crystal & space group & system & method & remark & result \\
\hline
amorphous gallium zinc oxide with an atomic Ga:Zn ratio of 5:1 & - & O atom (bonded to 2 Ga and 1 Zn; 3.39 Å from the defect) at an O vacancy (charge 0; the missing O was bonded to 1 Ga and 2 Zn; nearest metals Ga at 1.5 Å, Zn at 1.6 Å, Zn at 2.5 Å, Ga at 3.2 Å and Ga at 3.5 Å) & LAK on r2SCAN geometries & such values missed their lab check; a learned potential made the glass & C_Q(¹⁷O) 5.48 MHz \\
polar orthorhombic (Pca21) ZrO2 & - & clamped to the polar phase's (011) plane at +2% biaxial strain, in its own lowest orientation & PBEsol & not checked against measurements & calculated band gap E$_g$ 3.8 eV \\
amorphous gallium zinc oxide with an atomic Ga:Zn ratio of 1:1 & - & O atom (bonded to 1 Ga and 2 Zn at 1.86 to 2.04 Å), melt-quench model no. 4, without defects & HSE06 on r2SCAN geometries & such values missed their lab check; a learned potential made the glass & C_Q(¹⁷O) 4.39 MHz \\
the reaction CC(O)CO* → CCO* + CO* on Ir(100) & - & - & rev-vdW-DF2 & not checked against measurements & ΔE$_r$ (each adsorbed species calculated separately) -1.57 eV \\
cubic titanium nitride (TiN) & Fm-3m & Sb$_{\mathrm{i}}$ & RPBE on r2SCAN geometries & not checked against measurements; it pushes an atom of N off its site & dissolution energy of Sb, referenced to bulk Sb 13.58 eV \\
amorphous indium zinc oxide with an atomic In:Zn ratio of 1:3 & - & hydroxyl's O at interstitial H (charge +1) & LAK with a full core hole on r2SCAN geometries & such values missed their lab check; a learned potential made the glass; some sites include a lasting rearrangement of the glass & O K-edge XAS center-of-mass shift vs. the same atom with no defect (avg. of the 8 sites with 1 O–In and 2 O–Zn bonds) 0.90 eV; ΔE$_{centroid}$(O K-edge), defect minus pristine at the same atom, mean of 12 sites bonded to 3 Zn 0.94 eV \\
amorphous HfO$_2$ surface with OH at an areal density of 6.7 nm⁻² & - & adsorbed product of the step O-Hf(C5H5)(NMe2)2* + H2O → O-Hf(C5H5)(NMe2)(OH)* + HNMe2 (earlier: HfCp(NMe2)3 binds at O-H and loses NMe2 as HNMe2), adsorbed at an areal density of 0.84/nm² & r2SCAN on r2SCAN+rVV10 geometries & one small patch, and a learned potential made the glass; the product may have lower forms & ΔVL on adsorption with respect to the adsorbate-free substrate 0.00 eV \\
4H-silicon carbide & - & (O$_{\mathrm{C}}$ + B$_{\mathrm{Si}}$) complex, 4H polytype, charge 0, Cs symmetry, local vibrational mode: the only one, mostly of atoms other than the defect's B and O, in a phonon gap & r2SCAN & - & maximum kinetic energy distribution (KED) fraction among the 3 carbon atoms 1.66 Å from the defect's boron 0.17; fraction of the mode's kinetic energy on a nearby C atom (larger contribution of 2 such atoms) 0.13; squared amplitude of the normalized mass-weighted eigenvector on a C atom 1.66 Å from the defect B, 2nd largest of 3 such values 0.12; fraction of the mode's kinetic energy on a nearby C atom (smaller contribution of 2 such atoms) 0.11; fractional contribution of the defect's boron atom to the kinetic energy of the mode 0.05; kinetic energy fraction of the mode localised on the 3rd largest contributor of the 3 C neighbours at 1.66 Å from the defect B 0.02 \\
HZO (HfZrO$_4$) & Pc & (Sc$_{\mathrm{Hf}}$ + F$_{\mathrm{O}}$) complex, polar orthorhombic phase, Hf and Zr in alternate (001) planes, charge -1, spin 1/2, on the O site with 2 Hf and 1 Zr at a mean 2.11 Å, about C1 symmetry, nucleus: F with 1 Sc at 2.13 Å, 1 Hf at 2.24 Å and 1 Zr at 2.34 Å, part of the defect, 2.34 Å from the atom with the most spin & HSE06 & in a test radical the isotropic part was over 25% off the all-electron value & ¹⁹F hyperfine A-tensor eigenvalue with the smallest absolute value 29.1 MHz; ¹⁹F principal hyperfine coupling constant (intermediate in magnitude) 30.3 MHz; principal value of A(¹⁹F) with the largest magnitude 45.0 MHz; core-electron contribution A$_{1c}$ to the ¹⁹F Fermi contact term -0.69 MHz \\
free-standing wurtzite (P6_3mc) ZnO(10-10) slab with 6 cation layers & - & unpassivated slab, 2×1 in-plane supercell, 1 Mg in place of Zn per 34 Å², dopants in the second cation plane & r2SCAN+rVV10 & not checked against measurements & mean effective coordination number (ECoN) of Mg 4.0; average bond length d$_{avg}$ at the Mg site 1.957 angstrom; average Bader charge on the magnesium atoms 1.66 e; average change in the vectors between bonded atoms far from any dopant 0.00 angstrom \\
ferroelectric lithium niobate & R3c & Ir$_{\mathrm{Li}}$ & r2SCAN & - & nearest-neighbour Ir–O distance, charge state +3 1.98 angstrom; distance of the Ir atom from the lattice site, charge +3 0.21 angstrom; nearest-neighbour Ir–O distance, charge state +2 2.06 angstrom; distance of the Ir atom from the lattice site, charge +2 0.27 angstrom; nearest-neighbour Ir–O distance, charge state -2 2.01 angstrom; distance of the Ir atom from the lattice site, charge -2 0.97 angstrom \\
bare GaAs(110) & - & reaction PH3(g) → PH2* + H* (dissociative adsorption; PH2 goes to the Ga atom and H to the N atom) at two bonded surface atoms (bare Ga and bare N), 1.35 nm² surface cell & RPBE//r2SCAN+rVV10 & r2SCAN+rVV10 missed its lab check on barriers & E$_a$ from the adsorbed state 0.91 eV; saddle-point energy relative to the separated reactants 0.70 eV; activation energy of the reverse reaction 1.76 eV \\